r2SCAN+rVV10 gives a top In atom (originally bonded to 5 O) carrying 3 Cl (the surface has 3 H on its O atoms) on pristine bixbyite In2O3(111) surface (1.78 nm² slab cell) (remark: a state may be metastable) a Bader charge of the In atom of 1.79 e, a total Bader charge of the ligands of -1.84 e, an outward displacement of the In atom of -0.04 Å, a length of the In atom's shortest bond to the surface of 2.02 Å and a number of the In atom's remaining bonds to the surface of 2.